Simulation summary

one additional C atom incorporated in an amorphous Ta<sub>75</sub>Si<sub>25</sub> matrix, mean over cells, without zero-point energy; RPBE on rescaled r²SCAN geometries (remark: not checked against measurements; the glass itself settled at a site, which makes this unsure; a most stable site has a host atom moved to another place, and a lower one may have been missed; for H in metallic glasses such barriers are mostly above the measured ones; a learned potential made the glass); diffusion barrier: 2.47 eV
amorphous Ga-Zn-O with Ga:Zn = 1:1, O atom (bonded to 4 Zn; 2.62 Å from the defect) at interstitial H (charge -1; as H on metal; nearest metals Zn at 1.7 Å, Zn at 1.8 Å, Zn at 2.3 Å, Zn at 2.4 Å and Zn at 2.7 Å); HSE06 on r²SCAN geometries (remark: such values missed their lab check; a learned potential made the glass; usually not the lowest form at this charge; includes a lasting rearrangement of the glass); NQCC C_Q for ¹⁷O: -1.29 MHz
unpassivated Si(111) surface in the 2×2 adatom–rest-atom structure, B atom (in BCl2; bonded to 2 Cl, and to Si of the surface) of reacted BCl3 (split into BCl2 (on Si) and Cl (on Si)), coverage 0.65 per nm²; HSE06 ΔSCF on r²SCAN+rVV10 geometries (remark: not checked against measurements; the real surface's full reconstruction is left out; other products may be lower; less sure, as electrons probably drifted into a level that the hole pulls down); B 1s core-level shift with respect to B bound to 3 Cl atoms in gaseous BCl<sub>3</sub>: -4.16 eV
Zn-doped polar orthorhombic Hf<sub>0.5</sub>Zr<sub>0.5</sub>O<sub>2</sub> (Pca2₁) with Zn on 3.12% of cation sites and charge-compensating vacancies on 1.56% of O sites, (111) film at +2% biaxial strain, one quasi-random Zr16Hf15ZnO63 cell, uniform polarization reversal with the polar and spacer layers swapping roles; r²SCAN+rVV10; average anion displacement during polarization switching, measured against the cations: 0.499 angstrom; effective charge per anion over the polarisation reversal path: -1.95 e
surface reaction PH<sub>3</sub>_ads → PH<sub>2</sub>_ads + H_ads on RuAl(110), Al/Ru termination; harmonic transition-state theory on RPBE//rev-vdW-DF2 (remark: the saddle is mainly another motion than the bond's breaking); log10 of the rate constant of the forward reaction in s⁻¹ at 200 °C: 10.7; log10 of the rate constant of the forward reaction in s⁻¹ at 300 °C: 10.9; log10 of the rate constant of the forward reaction in s⁻¹ at 400 °C: 11.0; lg(k<sub>rev</sub>/s⁻¹) at 300 °C, site-normalised, unit coverages: 3.8; log10 of the reactive sticking coefficient at 300 °C: 0.0
α-cristobalite SiO2(101) with 4.9 single silanols per nm², band of the bend of OH bonded to Hf and Si (one mode per cell) at the reacting site after the step Si-O-H* + HfCl4 → Si-O-HfCl3* + HCl (earlier: SiCl4 binds at O-H and loses Cl as HCl, then H2O replaces the grafted group's Cl with OH, releasing HCl (three times)), 1.6 nm² cell; r²SCAN+rVV10 (remark: such values missed their lab check in r2SCAN+rVV10; the product may have lower forms); harmonic frequency: 1093 cm⁻¹
aqueous oxidation of the Si-H bond of Si-H on the dimer of a nine-atom cage cut from Si(100) and capped with H (a cluster model of silicon) by ClO⁻, 3 further explicit waters, etchant at 1 mol/L, multistep oxidation; ωB97M-V/SMD//B3LYP-D4 (remark: this method missed its lab check; the change with temperature is unreliable; only the oxidant's O transfer was searched, and its Cl transfer may be much faster); free energy of activation ΔG<sub>act</sub> (80 °C, max. rise from reactants or any prior minimum): 100.1 kJ mol⁻¹; log10 of the Eyring rate constant per bond (s⁻¹) at 80 °C and 1 M etchant: -1.9
CH<sub>3</sub>CH(CH<sub>2</sub>)CH<sub>3</sub>-covered Al-terminated NiAl(100), 1.0 nm² cell; rev-vdW-DF2; work function at a coverage of 1.0 per nm²: 3.95 eV; average Bader charge per adsorbate at a coverage of 1.0 nm⁻²: -0.81 e; work function at a coverage of 2.0 per nm²: 3.89 eV; average Bader charge per adsorbate at a coverage of 2.0 nm⁻²: -0.79 e; work function at a coverage of 3.0 per nm²: 3.82 eV; average Bader charge per adsorbate at a coverage of 3.0 nm⁻²: -0.78 e
amorphous HfO<sub>2</sub> sandwiched between TaN(001) electrodes with 4.8 additional O atoms/nm², interstitial N (1.6 Å into the amorphous HfO2 from the electrode's outer plane; nearest its centre are N at 0.0 Å, Ta at 1.9 Å and Ta at 2.0 Å) in a stack; PBEsol on r²SCAN geometries (remark: atoms' shifts narrowly missed their lab check; one small model of the interface; the stack has a lower, rebuilt form; includes a wider rearrangement of the stack); initial-state N 1s core-level shift (CLS) in binding energy due to the defect for a single atom at 2.7 Å from its centre (higher in value of 2 inequivalent sites there): -0.70 eV; O 1s ΔBE due to the defect (initial state, single atom, r = 2.8 Å from the defect centre): -0.23 eV; O 1s ΔBE due to the defect (initial state, single atom, r = 3.0 Å from the defect centre): 0.05 eV; N 1s ΔBE due to the defect (initial state, single atom, r = 3.1 Å from the defect centre): -0.43 eV; O 1s ΔBE due to the defect (initial state, single atom, r = 3.4 Å from the defect centre): -0.08 eV; Hf 4f ΔBE due to the defect (initial state, single atom, r = 3.4 Å from the defect centre): -0.06 eV
monoclinic hafnium(IV) oxide (P2<sub>1</sub>/c, monoclinic), Si–Ti defect pair (SiHf–TiHf), charge +1, spin 1/2, about C1 symmetry, nucleus: O with 3 Hf at 2.06 to 2.16 Å, 2.57 Å from the atom with the most spin; r²SCAN on HSE06 geometries (remark: a lower, rearranged state exists; in a test radical the isotropic part was over 25% off the all-electron value); isotropic part of the ¹⁷O hyperfine tensor: -5.47 MHz; anisotropic part b of the ¹⁷O hyperfine interaction (A∥ = a<sub>iso</sub> + 2b): -2.69 MHz
H/Si<sub>0.5</sub>Ge<sub>0.5</sub>(100)-(2×1) at a coverage of 1 H per dimer atom, one impact of a neutral 25 eV Ar atom, incident along the normal, aimed at a point 0.1 Å from the highest Si atom, on a line that passes 0.50 Å from H 1.4 Å above the top and 0.10 Å from Si at the top, slab at 0 K; RPBE on r²SCAN geometries (remark: not checked against measurements; a longer run might end differently; not converged with the k-mesh; one trajectory, not a mean); permanent energy change of the relaxed substrate and any sputtered or scattered species at rest, referenced to the unbombarded substrate and free projectile: 6.01 eV
threefold-coordinated C with one dangling bond and three C neighbours, near the SiO<sub>2</sub>/diamond(111) interface, 0.7 Å into the diamond from interface 1, total charge +1, reaction: C-H + H on an anion → bare C + H2; HSE06 + transition-state theory with a kT/h prefactor (remark: one path at one site in one model; not checked against measurements); log10(k<sub>f</sub>/s⁻¹) with zero-point energy correction at 125 °C: -26.3; log10(k<sub>f</sub>/s⁻¹) with zero-point energy correction at 400 °C: -10.1; log10(k<sub>rev</sub>/s⁻¹) with zero-point energy correction at 125 °C: 8.5; log10(k<sub>rev</sub>/s⁻¹) with zero-point energy correction at 400 °C: 10.6